r²SCAN+rVV10 with HSE06 band edges run on TeSe2 (R-3m), nitrogen-for-selenium substitution, at the allowed chemical potentials that minimize its formation energy finished: formation energy with Fermi level at valence band top (charge +3) = 3.10 eV, formation energy with Fermi level at valence band top (charge +1) = 3.75 eV, formation energy with Fermi level at valence band top (charge -1) = 3.59 eV
r2SCAN run on 2H-MoS2 (P63/mmc), N on S's site next to W on Mo's site finished: lowest energy found relative to the nearest pair (charge -1, 3.98 Å apart) = 0.06 eV, lowest energy found relative to the nearest pair (charge -1, 4.61 Å apart) = 0.07 eV, lowest energy found relative to the nearest pair (charge -1, 5.08 Å apart) = 0.09 eV